First-principles data

[PBEsol (partly with r2SCAN force constants) + T-matrix and Boltzmann transport] 3C-silicon carbide, substitutional iridium on the carbon site, +1 charge state, 1 × 10²⁰ defects per cm³, excluding phonon scattering by free carriers (remark: the same calculation in r2SCAN missed its lab check on dopants that give free carriers; the defect's scattering is probably a little low; from a small supercell, whose images affect the defect strongly): average phonon-defect scattering rate at 2 THz due to force-constant changes only = 0.14 ns⁻¹, average phonon-defect scattering rate at 3 THz due to force-constant changes only = 0.81 ns⁻¹, average phonon-defect scattering rate at 4 THz due to force-constant changes only = 3.4 ns⁻¹, average phonon-defect scattering rate at 6 THz due to force-constant changes only = 210 ns⁻¹, average phonon-defect scattering rate at 8 THz due to force-constant changes only = 130 ns⁻¹, average phonon-defect scattering rate at 12 THz due to force-constant changes only = 81 ns⁻¹